Simulation summary

When a Ga atom (bonded to 5 O at 1.85 to 2.04 Å) (the higher in coupling of 2 such) in amorphous In-Ga-Zn oxide (In:Ga:Zn = 1:2:1) (defect-free, quenched sample 2) is calculated with r²SCAN (remark: such values missed their lab check; a learned potential made the glass), the ⁷¹Ga QCC (C_Q) is 13.2 MHz and the asymmetry ηQ of the quadrupole coupling tensor is 0.32.
We ran LAK on r2SCAN geometries on a Ga atom (bonded to 5 O; 3.72 Å from the defect) at interstitial H (charge +1; as a hydroxyl; nearest metals Zn at 2.4 Å, Zn at 2.4 Å, In at 2.5 Å, Ga at 2.6 Å and Ga at 2.9 Å) in non-crystalline InGaZnO4 formed by cooling at 3 kelvin per picosecond (remark: such values missed their lab check; a learned potential made the glass; includes a lasting rearrangement of the glass) and found that its ⁷¹Ga QCC (C_Q) is -7.4 MHz.
When a Ga atom (with a share of the trapped electrons; neighbours O at 1.86, 1.88 and 2.01 Å; nearest metal In at 2.70 Å; 1.6 Å from the defect) at an O vacancy (charge 0; the missing O was bonded to 1 In and 2 Ga; nearest metals Ga at 1.6 Å, In at 1.6 Å, Ga at 2.7 Å, Ga at 3.0 Å and In at 3.2 Å) in non-crystalline In-Ga oxide of metal composition In:Ga = 1:1 is calculated with HSE06 on r2SCAN geometries (remark: such values missed their lab check; a learned potential made the glass), the ⁷¹Ga QCC (C_Q) is -22.4 MHz and the asymmetry ηQ of the quadrupole coupling tensor is 0.82.
We ran LAK on r2SCAN geometries on a Ga atom (bonded to 4 O; 2.83 Å from the defect) at an O vacancy (charge +2; the missing O was bonded to 3 Ga; nearest metals Ga at 2.6 Å, Ga at 2.8 Å, Ga at 2.8 Å, Ga at 3.0 Å and Ga at 3.2 Å) in Ga2O3 in the amorphous phase (remark: such values missed their lab check; a learned potential made the glass) and found that its ⁷¹Ga QCC (C_Q) is -17.7 MHz.
When a Ga atom (neighbours O at 1.83, 1.84 and 1.85 Å; H at 1.63 Å; nearest metal Ga at 2.75 Å; 1.63 Å from the defect) at an O vacancy holding one H (charge +1; as H on metal; the missing O was bonded to 3 Ga; nearest metals Ga at 1.8 Å, Ga at 1.8 Å, Ga at 2.2 Å, Ga at 3.5 Å and Ga at 3.9 Å) in non-crystalline In-Ga oxide of metal composition In:Ga = 1:5 is calculated with HSE06 on r2SCAN geometries (remark: such values missed their lab check; a learned potential made the glass; the sign means little, as η is near 1), the ⁷¹Ga QCC (C_Q) is -19.1 MHz and the asymmetry ηQ of the quadrupole coupling tensor is 0.97.
We ran r²SCAN on a Ga atom (bonded to 4 O; to 5 O without the defect; 3.24 Å from the defect) at an O vacancy (charge +2; the missing O was bonded to 1 In, 1 Ga and 2 Zn; nearest metals Zn at 1.8 Å, In at 2.1 Å, Zn at 2.5 Å, Ga at 2.7 Å and Zn at 3.1 Å) in amorphous 2:1:3 indium-gallium-zinc oxide (remark: such values missed their lab check; a learned potential made the glass; includes a lasting rearrangement of the glass) and found that its ⁷¹Ga QCC (C_Q) is 19.8 MHz and its asymmetry ηQ of the quadrupole coupling tensor is 0.36.
We ran r²SCAN on a Ga atom (bonded to 5 O; 2.60 Å from the defect) at an O vacancy (charge 0; the missing O was bonded to 3 In and 1 Ga; nearest metals In at 2.0 Å, In at 2.1 Å, In at 2.3 Å, Ga at 2.6 Å and In at 3.5 Å) in amorphous 5:1:3 indium-gallium-zinc oxide (remark: such values missed their lab check; a learned potential made the glass; it may ionize in a larger cell) and found that its ⁷¹Ga QCC (C_Q) is 24.1 MHz and its asymmetry ηQ of the quadrupole coupling tensor is 0.71.
We ran r2SCAN with semicore states on a Ga atom (bonded to 4 O at 1.84 to 1.97 Å) in non-crystalline Ga-Zn oxide of metal composition Ga:Zn = 5:1 (defect-free, quenched sample 2) (remark: such values missed their lab check; a learned potential made the glass; the sign means little, as η is near 1) and found that its ⁷¹Ga QCC (C_Q) is -22.7 MHz.